Simulation summary

Calculations on RbGdF₄ [P4/mmm, #123] with r2SCAN with spin–orbit coupling yield an orbital moments (spins along c, Gd) of 0.015 μB and an orbital moments (spins along [110], Gd) of 0.015 μB.

Calculations on technetium tribromide [P6₃/mcm, #193] with r2SCAN with spin–orbit coupling yield an orbital moments (spins along b, Tc) of 0.056 μB, an orbital moments (spins along b, Br) of 0.005 μB, an orbital moments (spins along [210], Tc) of 0.018 μB and an orbital moments (spins along [210], Br) of 0.005 μB.

With r2SCAN with spin–orbit coupling, we obtain for ScTiCo₄Al₂ [P4/mmm, #123] an orbital moments (spins along [1 −1 0], Co) of 0.036 μB and an orbital moments (spins along c, Co) of 0.036 μB.

Calculations on TiCoIn₅ [P4/mmm, #123] with r2SCAN with spin–orbit coupling yield an orbital moments (spins along c, Ti) of -0.044 μB and an orbital moments (spins along a, Co) of 0.080 μB.

Calculations on Ti₂Co₃ [I4/mmm, #139] with r2SCAN with spin–orbit coupling yield an orbital moments (spins along c, Ti) of -0.013 μB and an orbital moments (spins along [110], Ti) of -0.017 μB.

With r2SCAN with spin–orbit coupling, we obtain for Mg₅VO₆ [C2/m, #12] an orbital moments (spins along [1 0 0.16], V) of -0.022 μB and an orbital moments (spins along [0.18 0 1], V) of -0.022 μB.

With r2SCAN with spin–orbit coupling, we obtain for VCoIr6 [P4/mmm] an orbital moments (spins along a, Co) of 0.084 μB.

With r2SCAN with spin–orbit coupling, we obtain for Ni₈IrPt₂ [P1̄, #2] an orbital moments (spins along [0.08 1 0.26], Ir) of 0.118 μB, an orbital moments (spins along [0.08 1 0.26], Pt) of 0.113 μB, an orbital moments (spins along [1 −0.03 0.24], Ir) of 0.108 μB and an orbital moments (spins along [1 −0.03 0.24], Pt) of 0.112 μB.

With r2SCAN with spin–orbit coupling, we obtain for InCr₃Te₃ [P6₃/m, #176] an orbital moments (spins along c, Cr) of 0.018 μB, an orbital moments (spins along c, Te) of 0.012 μB and an orbital moments (spins along a, Cr) of 0.018 μB.

Calculations on Ta₂Fe₃Al [P6₃/mmc, #194] with r2SCAN with spin–orbit coupling yield an orbital moments (spins along c, Ta) of 0.006 μB and an orbital moments (spins along a, Ta) of -0.020 μB.

With r2SCAN with spin–orbit coupling, we obtain for V₂Pd₆Au [Fmmm, #69] an orbital moments (spins along b, V) of 0.016 μB, an orbital moments (spins along b, Au) of -0.011 μB and an orbital moments (spins along c, V) of 0.020 μB.

Calculations on Hf₂CoAl₃ [P6₃/mmc, #194] with r2SCAN with spin–orbit coupling yield an orbital moments (spins along c, Hf) of -0.018 μB and an orbital moments (spins along a, Hf) of -0.027 μB.